First-principles data

## Mg2Pd4Ga3(113) slab (C2/m), outermost layer Mg2Pd4Ga3, subsurface Mg2Pd4Ga3
DFT-r2SCAN results
specific surface energy: 1.13 J/m²

## ZnAlAsS (R3m), C on As's site, in the growth that favours it most
r²SCAN with HSE06 band edges results
formation energy (charge 0, Fermi level at VBM): 2.14 eV
formation energy (charge -1, Fermi level at VBM): 2.22 eV

## Hf2N2S (Immm), small electron polaron
DFT-r2SCAN results
remark: no self-trapped carrier was found
self-trapping energy E_ST: 0.00 eV

## Pb2ZrTiO6(100) slab (I4mm), outermost layer 2 O, subsurface Pb2ZrTiO2, from the bulk band edges
DFT-HSE06 results
ionization energy: 5.27 eV

## Hf2N2Se (P63/mmc), Se on N's site, in the growth that favours it most
r²SCAN with HSE06 band edges results
formation energy for E_F in the middle of the band gap: 2.68 eV

## Ca2Bi2O2S3(10-1) slab (C2/m), outermost layer Ca, subsurface O, from the bulk band edges
DFT-HSE06 results
ionization energy: 4.66 eV

## wurtzite CdS (P63mc), O_{S} defect, in the growth environment that most promotes this defect
r²SCAN+rVV10 with HSE06 band edges results
formation energy (charge +2, Fermi level at VBM): 1.28 eV
formation energy (charge 0, Fermi level at VBM): 0.49 eV
formation energy (charge -1, Fermi level at VBM): 3.49 eV

## GdCuO2 (P63/mmc), (10-12) surface, ending in half a plane of O over half a plane of O and CuO, from the bulk band edges
DFT-HSE06 results
ionization energy: 5.65 eV

## V2O3(SeO3)2 (P21/c), Pm_{V} defect, 4e site (0.39, 0.13, 0.63)
r²SCAN+rVV10 with HSE06 band edges results
unpaired electron count excluding 4f shells at charge +1: 1
unpaired electron count excluding 4f shells at charge 0: 0.00
unpaired electron count excluding 4f shells at charge -2: 0.00

## rock-salt CaS, migration of the calcium vacancy, -2 charge state
DFT-HSE06 results
remark: not checked against measurements
migration barrier for the shortest hop (4.03 Å): 1.84 eV

## B1 AlN, V_{N} defect
r²SCAN with HSE06 band edges results
emission bandwidth at room temperature for electron capture by a center of charge +2: 0.69 eV

## K2LiAlH6 (R-3m), V_{H} defect, Wyckoff position 18h (0.14, 0.86, 0.46)
r²SCAN with HSE06 band edges results
ε(+1/0) − E_v: 2.48 eV
E_c − ε(+1/0): 1.21 eV

## Pr2O2Te (I4/mmm), F on Te's site
r²SCAN with HSE06 band edges results
remark: 4f levels left out
ε(+1/0) − E_v: 2.29 eV
E_c − ε(+1/0): 0.07 eV

## BeCN2 (I-4m2), Cu_{Be} defect
r²SCAN with HSE06 band edges results
ZPL of the conduction-band-to-defect transition (initial charge state 0): 3.29 eV
relaxation energy for electron capture in charge state 0: 0.48 eV
average phonon energy for electron capture in charge state 0: 92 meV
lower bound to the Huang-Rhys S factor for electron capture at a centre in charge state 0: 5.2
classical activation energy for non-radiative electron capture by a centre of charge 0: 4.10 eV
vertical emission energy for radiative electron capture by the 0 state: 2.81 eV

## SrCuSF (P4/nmm), Cl_{S} defect
DFT-HSE06 results
ε(+1/-1) − E_v: 2.22 eV
E_c − ε(+1/-1): 0.65 eV

## polar orthorhombic ZrO2, Er_{Zr} defect
r²SCAN with HSE06 band edges results
unpaired electron count excluding 4f shells at charge +1: 0.00
unpaired electron count excluding 4f shells at charge 0: 1
unpaired electron count excluding 4f shells at charge -1: 0.00